Compound & Symmetry & System & Method & Result \\
\hline
gallium mononitride & - & substitutional lithium impurity at the gallium site next to hydrogen at an interstitial site ($\mathrm{Li_{Ga}}$–$\mathrm{H_{i}}$), C3v-symmetric defect, net charge -1 & RPBE at r2SCAN's lattice & H–N bond length at the defect 1.016 Å; Li–H bond length at the defect 1.792 Å \\
wurtzite AlN & P63mc & Zn on Al's site next to interstitial H, charge 0, C3v symmetry & PBEsol at r2SCAN's lattice & H–N bond length at the defect 1.029 Å \\